r2SCAN run on TaNbWMn in F-43m, No. 216 finished: electrons per atom (filled shells, Mn 3d) = 5.8, band centre from the Fermi level (filled shells, Mn 3d) = -1.67 eV
r2SCAN run on Sc2GaSi2 in P4/mbm, No. 127 finished: electrons per atom (filled shells, Si 3p) = 3.0, band centre from the Fermi level (filled shells, Si 3p) = -3.81 eV
r²SCAN+U run on CaCuP2O7 in P-1 finished: electrons per atom (filled shells, Cu 3d) = 9.2, band centre from the valence band top (filled shells, Cu 3d) = -3.09 eV, electrons per atom (filled shells, P 3p) = 1.1, band centre from the valence band top (filled shells, P 3p) = -5.31 eV, electrons per atom (filled shells, O 2p) = 5.1, band centre from the valence band top (filled shells, O 2p) = -2.93 eV
r²SCAN+rVV10 run on Tl3USn2S6 in C2/m finished: electrons per atom (filled shells, Sn 5s) = 1.9, band centre from the valence band top (filled shells, Sn 5s) = -4.95 eV, electrons per atom (filled shells, Sn 5p) = 1.6, electrons per atom (filled shells, S 3p) = 4.5, band centre from the valence band top (filled shells, S 3p) = -2.56 eV
r²SCAN+rVV10 run on CsKNaI3 in P21/m, No. 11 finished: electrons per atom (filled shells, Cs 5p) = 6.0, band centre from the valence band top (filled shells, Cs 5p) = -7.21 eV, electrons per atom (filled shells, K 3p) = 6.0, band centre from the valence band top (filled shells, K 3p) = -12.65 eV, electrons per atom (filled shells, I 5p) = 5.7, band centre from the valence band top (filled shells, I 5p) = -0.80 eV
r2SCAN run on Zr3GeCN in P-3m1, No. 164 finished: electrons per atom (filled shells, C 2p) = 3.3, band centre from the Fermi level (filled shells, C 2p) = -3.16 eV, electrons per atom (filled shells, N 2p) = 4.1, band centre from the Fermi level (filled shells, N 2p) = -5.22 eV
r²SCAN+U run on NaCaPuF6 in P3, No. 143 finished: electrons per atom (filled shells, Pu 6d) = 0.9, band centre from the valence band top (filled shells, Pu 6d) = -6.31 eV, electrons per atom (filled shells, Pu 5f) = 5.1, band centre from the valence band top (filled shells, Pu 5f) = -0.69 eV, electrons per atom (filled shells, F 2p) = 5.6, band centre from the valence band top (filled shells, F 2p) = -5.40 eV
r2SCAN run on SiO2 in C2221, No. 20 finished: electrons per atom (filled shells, Si 3p) = 0.9, band centre from the valence band top (filled shells, Si 3p) = -4.62 eV, electrons per atom (filled shells, O 2p) = 5.2, band centre from the valence band top (filled shells, O 2p) = -2.73 eV